We ran HSE06 on the (010) face of Al4 Ga1 Ir1 (#141) (8.4 Å thick) and found that its theoretical VBM–CBM gap is 0.00 eV.
When ordered Ge0.5Sn1.5SiC (#1) is calculated with TPSSh, the theoretical VBM–CBM gap is 0.85 eV.
We ran HSE06 on Ge1 Ni6 Si3 Ti1 (#38) and found that its N(E) within ~0.4 eV of EF is 0.364 states/eV per atom and its enthalpy of mixing ΔH_mix from the P-6m2 end members Ni6TiGe4 and Ni6TiSi4 is -4.069 meV per atom.
When the (100) face of perovskite sodium iron trifluoride (8.5 Å thick) is calculated with PBEsol+DMFT, the largest screened d-shell local moment in the paramagnetic phase is 3.918 Bohr magnetons and the maximum instantaneous local moment of a d shell is 3.929 Bohr magnetons.